First-principles data

PET-MAD-S 1.6 (machine-learned potential) gives Ba₃NF₃ (P2₁/m) an average volume per atom of 23.0 Å^3/atom.

MS-B86bl gives Ge on the P site (8-fold site) in CsZn₄P₃ (P4/mmm) (1 out of 12) (remark: doubtful: it includes the strain energy of another functional's geometry) an energy of substitution of 0.81 eV.